With r2SCAN+rVV10, we obtain for a Xe atom (bonded to 2 F) of intact adsorbed XeF2 on hydroxylated monoclinic HfO2(-111), with 2.3 terminal OH and 2.3 bridging OH per nm² (coverage 0.76 per nm²) (remark: at best metastable, as a reacted form is lower) a shortest bond length Xe-F of 1.97 Å, a longest bond length Xe-F of 2.08 Å and a height above the adsorbate-free surface's top heavy atom of 1.6 Å.